First-principles data

Within rMS-RPBEl, MgTi2Sn [P4/mmm] is found to have a volume per atom of 19 A^3/atom.

ZnCuO2 [P4/mmm] was studied in HSE06+D3(BJ), where its volume per atom equals 9 A^3/atom.

Pd3B2 [R-3c] was studied in PET-OMAD-S (machine-learned potential), where its volume per atom equals 12 A^3/atom.

CaRh2Sn2 [Fmmm] was studied in optPBE-vdW, where its volume per atom equals 22 A^3/atom.

Within r2SCAN0, Pb3HgSTe3 [R3m] (remark: doubtful: this method may have relaxed the cell to another structure than the given one) is found to have a volume per atom of 32 A^3/atom.

In3AlSe6 [R3] ((0001) in-plane biaxial strain of +1.5%) was studied in r2SCAN, where its volume per atom equals 25 A^3/atom.

HfCu4Zn [F-43m] was studied in r2SCAN, where its volume per atom equals 13 A^3/atom.

Within HSE06, V4Co4Si3Ge [P-43m] is found to have a volume per atom of 13 A^3/atom.

Within optB88-vdW, AlLa2Y [P4/mmm] is found to have a volume per atom of 30 A^3/atom.

Within PBEsol, Pb2HgSn2S5 [R-3m] is found to have a volume per atom of 24 A^3/atom.

Within HSE12, SrGa2S2Se2 [Cccm] is found to have a volume per atom of 26 A^3/atom.

BiInS3 [Cmc21] was studied in r2SCAN+D3(BJ), where its volume per atom equals 27 A^3/atom.

Within PET-OMAD-S (machine-learned potential), Al3As2Sb [Cmc21] is found to have a volume per atom of 25 A^3/atom.

In3GaPSb3 [R3m] (at 2 GPa) was studied in PBEsol, where its volume per atom equals 30 A^3/atom.

Li2HgSiSe4 [I-42m] was studied in PBEsol+D3(BJ), where its volume per atom equals 23 A^3/atom.

MgGeN2 [I-42d] ((110) in-plane biaxial strain of -1.2%) was studied in PET-OMat-S (machine-learned potential), where its volume per atom equals 12 A^3/atom.